BiInS3 (P2_1/m) was studied in r2SCAN+SOC (remark: The undoped crystal's own electrons and holes change the coefficient by 10 μV/K or more up to 10¹⁸ per cm³ at 900 K, and the second set's often at heavier doping and lower temperature too. Those values hang on the gap, and on giving electrons and holes the same relaxation time. r2SCAN usually makes a gap too narrow. HSE06 gives these bands a gap of 1.39 eV), where its Seebeck coeff. (intrinsic, 3rd most conductive direction, 600 K) equals -38 μV/K. Y4Al4O11 (P1) was studied in r²SCAN, where its m* (hole polaron) equals 2.8 m0. Within r2SCAN+U, Ni2FePdO6 (R3) is found to have a Ni RMS displacement per axis at 0 K of 0.037 Å, a Fe RMS displacement per axis at 0 K of 0.039 Å, a Pd RMS displacement per axis at 0 K of 0.029 Å and an O RMS displacement per axis at 0 K of 0.053 Å. The 197Au Mössbauer spectrum of BaAu2SnSb (I-4m2) was studied in r2SCAN+rVV10, where its ΔE_Q(Au) equals -1.37 mm/s, its principal EFG component V_zz at the Au site equals -12.8 ×10²¹ V/m² and its EFG asymmetry (Au) equals 0.26.